First-principles data

## Ba1 Hg1 S2 (Pmc2₁, orthorhombic)
HSE results
calculated least direct gap: 2.07 eV

## ZrSiS4 (I-42m)
HSE results
calculated least direct gap: 2.09 eV